compound	space group	case	theory	remark	result	measured
MgCd$_2$ZnSe$_4$	R3m	-	PBEsol	-	hole effective mass m$_h$* harmonically averaged over directions 0.230 m_0; Hill shear modulus 17.17 GPa; Hill-averaged Young's modulus 46.48 GPa; elastic modulus C$_{11}$ 79.73 GPa; elastic modulus C$_{12}$ 40.25 GPa	-
WNbC	P3m1	-	PBEsol	-	in-plane ρλ product 11.32 10⁻¹⁶ Ω m²; ρ$_{0λ}$ along c 9.424 10⁻¹⁶ Ω m²	-
Ti$_2$VMoN$_2$	Imm2	-	r2SCAN	-	first-shell Ti bond distance (max.) 2.127 Å	-
ordered Sn$_{0.9}$Si$_{0.1}$	R3m	-	PBE	doubtful: it includes the strain energy of another functional's geometry	enthalpy of formation 0.08 eV atom⁻¹	-
ordered Hf$_{0.25}$Zr$_{0.75}$N	P$\bar{3}$m1	P$\bar{3}$m1-ordered, unlike-pair fraction 12%	RPBE	-	average volume per atom 12.3 Å³/atom	-
ScGe2SbTe5	P3m1	+2% biaxial strain in the (0001) plane	LDA	-	strain energy 6.136 meV atom⁻¹; mean in-plane normal stress in the tension-positive convention 1.707 GPa	-
Ni$_3$O$_4$ spinel	-	(001) biaxial strain, ε = +3%	PET-OMat-S (machine-learned potential)	-	lowest optical phonon frequency at Γ (imaginary shown as negative) 73.53 cm⁻¹	-
SrAl$_2$Ge$_2$	P$\bar{3}$m1	in the unit cell of SrAl$_2$Si$_2$	RPBE	-	electronic density of states near the Fermi level (within about 0.2 eV) 0.102 states/eV per atom	-
ordered Ca$_{0.5}$Ba$_{0.5}$O$_2$	P2$_1$/c	-	PBEsol	doubtful	hole effective mass m$_h$* harmonically averaged over directions 1.166 m_0	-
S (elemental sulfur)	P3$_1$21	-	LDA	doubtful: it relaxed to a cell whose proportions differ from the given one's by over 8%	elastic modulus C$_{33}$ 136.1 GPa; elastic modulus C$_{44}$ 24.23 GPa; Poisson's ratio ν$_H$ in the Hill approximation 0.286	S (amorphous, glassy): Poisson's ratio 0.379 (273 K)
K$_2$ZrMoO$_6$	P4/mmm	at 2 gigapascals	r2SCAN	-	electronic density of states near the Fermi level (within about 0.2 eV) 0.105 states/eV per atom	-
Fe$_3$CoPdAu	Amm2	-	PET-OMat-S (machine-learned potential)	-	lowest optical phonon frequency at Γ (imaginary shown as negative) 101.7 cm⁻¹	-